Computed values

Task: estimate the HSE06@PBE result for an ultrathin sheet of ordered In0.5Ga0.5S (bilayer, one layer rotated by 180°, S directly above In) (remark: doubtful).
Answer: E_vac − E_CBM 4.57 eV

Task: estimate the HSE06@PBE result for an ultrathin sheet of HfS2 (bilayer, 0° twist, S atop S).
Answer: calculated minimum direct band gap 2.945 eV